PBEsol on r2SCAN geometries run on substitutional ruthenium on an tungsten site in a-WN, mean of the per-site values (remark: not checked against measurements; a learned potential made the glass; sites were chosen for an easy hop of the host's atom) finished: binding energy of the solute–V_W pair at neighbouring sites (positive = bound) = -0.23 eV, vacancy-assisted diffusion activation energy measured from the W self-diffusion value (difference of migration barriers, less the binding to the vacancy) = -0.19 eV